* W₃MoS₆Se₂ [P6̄m2]: GW (G0W0@HSE06) computed largest energy gap near the Fermi level 0.809 eV, computed E_gap (HOMO-LUMO) 0.809 eV
* calcium metagermanate [C2/c], neutral Ca antisite on the Ge site, 40-atom cell: HSE06 computed largest energy gap near the Fermi level 2.257 eV, computed E_gap (HOMO-LUMO) 2.106 eV, largest atomic spin magnetic moment 0.819 Bohr magnetons